Simulation summary

In the lab, unstrained CuInSe2 (chalcopyrite, I-42d) shows a = 5.8, c = 11.5 Å and a density of 5.77 g/cm³. At the DFT (r2SCAN) level, chalcopyrite copper indium selenide (+1.6% (110) biaxial strain) shows a lattice constant a of 5.812 Å, a c lattice constant of 11.86 Å, a crystallographic density Dx of 5.579 g/cc, a mean NN distance of 2.485 Å, a min. In–1NN distance of 2.629 Å and a maximum first-shell bond length around indium of 2.640 Å.

As measured, unstrained Sb2O3 (phase not stated) has a density of 5.75 g/cm³ (pigment, from specific gravity). At the rVV10 level, Sb2O3 [P21/c] (-2.4% biaxial strain in the (010) plane) shows a lattice constant a of 5.540 Å, a length of lattice vector b of 8.881 Å, a c lattice constant of 7.404 Å, a crystallographic density Dx of 5.835 g/cc, a mean NN distance of 2.050 Å and a min. O–1NN distance of 2.037 Å.

Measurements on unstrained MgTe (wurtzite, P63mc) find a = 4.53, c = 7.35 Å and a density of 3.85 g/cm³. According to DFT (r2SCAN), wurtzite magnesium telluride (-2% [11-20] uniaxial strain) has a lattice constant a of 4.584 Å, a c lattice constant of 7.489 Å, a crystallographic density Dx of 3.757 g/cc, a mean NN distance of 2.788 Å, a min. Mg–1NN distance of 2.788 Å and a maximum first-shell bond length around magnesium of 2.802 Å.

At the DFT (PBEsol) level, Al2B2GaN5 [R3m, no. 160] shows a lattice constant a of 2.917 Å, a c lattice constant of 35.88 Å, a crystallographic density Dx of 4.056 g/cc, a mean NN distance of 1.693 Å, a min. N–1NN distance of 1.503 Å and a maximum first-shell bond length around nitrogen of 1.930 Å.

According to DFT (r2SCAN), ordered Cu5Sn0.5Ge0.5 [C2/m, no. 12] (external pressure of 1.5 GPa) has a lattice constant a of 7.597 Å, a length of lattice vector b of 7.595 Å, a c lattice constant of 5.523 Å, a crystallographic density Dx of 9.165 g/cc, a mean NN distance of 2.521 Å and a min. Sn–1NN distance of 2.615 Å.

At the DFT (r2SCAN) level, Ba4BrHN2 [R-3m, no. 166] (-0.75% (0001) biaxial strain) shows a lattice constant a of 4.046 Å, a c lattice constant of 44.68 Å, a crystallographic density Dx of 5.177 g/cc, a mean NN distance of 2.886 Å, a min. Br–1NN distance of 3.445 Å and a maximum first-shell bond length around bromine of 3.445 Å.

At the r2SCAN+rVV10 level, AlBN2 [Cm, no. 8] (external pressure of 3 GPa) shows a lattice constant a of 5.593 Å, a length of lattice vector b of 2.702 Å, a c lattice constant of 4.798 Å, a crystallographic density Dx of 3.101 g/cc, a mean NN distance of 1.579 Å and a min. N–1NN distance of 1.492 Å.

At the hybrid DFT (HSE06) level, rubidium potassium gold antimonide (Rb2KAu3Sb2) [R-3m, no. 166] (external pressure of 2 GPa) shows a lattice constant a of 6.306 Å, a c lattice constant of 21.57 Å, a crystallographic density Dx of 7.005 g/cc, a mean NN distance of 3.034 Å and a Sb-site bond length averaged over the 3 nearest neighbours of 2.663 Å.